First-principles data

compound & space group & case & functional & remark & result \\
\hline
high quartz (silica) & - & -2.4% biaxial strain in the (0001) plane, other dimensions held & PBE+D3 & doubtful & m_h* (harmonic average over directions) 2.154 m_0 \\
monoclinic HfZrGe2O8 & C2/m & +0.5% uniaxial strain along [010] & PBE & - & m_h* (harmonic average over directions) 1.731 m_0; strain energy E_s 0.251 meV per atom; uniaxial tensile stress (negative in compression) 1.582 GPa \\
cubic cesium iodide & Fm-3m & +3% biaxial strain in the (001) plane & PBE & - & m_h* (harmonic average over directions) 1.177 m_0 \\
Ga4Te2SeS & Cm & - & PBE+D3(BJ) & - & m_h* (harmonic average over directions) 0.226 m_0; Voigt–Reuss–Hill shear modulus 17.40 GPa; Young's modulus E in the Hill approximation 43.58 GPa; isotropic Poisson ratio (VRH) 0.252; longitudinal wave speed c_L in a polycrystal 3.218 km s⁻¹ \\
rock-salt LiCl & Fm-3m & - & GLLB-SC & - & m_h* (harmonic average over directions) 1.255 m_0 \\
cubic zirconium platinum germanide ZrPtGe & F-43m & - & PBE & - & m_h* (harmonic average over directions) 0.373 m_0; Voigt–Reuss–Hill shear modulus 61.39 GPa; Young's modulus E in the Hill approximation 161.4 GPa; C11 206.8 GPa; C12 114.3 GPa \\
tetragonal tin dioxide & P42/nmc & - & GLLB-SC & - & m_h* (harmonic average over directions) 1.399 m_0 \\
trigonal SnSiC2 & P3m1 & P3m1 order with 38% unlike pairs & PBEsol & - & m_h* (harmonic average over directions) 0.553 m_0 \\
ScN & F-43m & on the lattice of GaN & PBE & doubtful & m_h* (harmonic average over directions) 1.370 m_0 \\
trigonal Ga3P2As & P3m1 & -0.8% biaxial strain in the (0001) plane & PBE+D3 & - & m_h* (harmonic average over directions) 0.183 m_0 \\
monoclinic magnesium cadmium zinc oxide MgCd4Zn3O8 & Pm & +1.2% uniaxial strain along [001] & LDA & - & m_h* (harmonic average over directions) 0.256 m_0; strain energy E_s 0.447 meV per atom; uniaxial tensile stress (negative in compression) 0.912 GPa \\
trigonal Sn2SSe3 & P-3m1 & - & PBE+D3(BJ) & - & m_h* (harmonic average over directions) 0.643 m_0 \\
orthorhombic indium gallium phosphide In2GaP3 & Imm2 & +1.5% uniaxial strain along [100] & GLLB-SC & - & m_h* (harmonic average over directions) 0.215 m_0 \\
tetragonal scandium gallium aluminum nitride ScGaAl2N4 & P-42m & - & PBEsol & - & m_h* (harmonic average over directions) 2.696 m_0 \\
δ-H3AlO3 & - & - & PBE & doubtful & m_h* (harmonic average over directions) 2.598 m_0 \\
orthorhombic aluminum hafnium titanium oxide Al4HfTiO10 & Amm2 & -1.2% biaxial strain in the (001) plane & PBEsol & - & m_h* (harmonic average over directions) 0.994 m_0; strain energy E_s 3.852 meV per atom; mean in-plane stress σ_∥ (positive = tensile) -4.593 GPa \\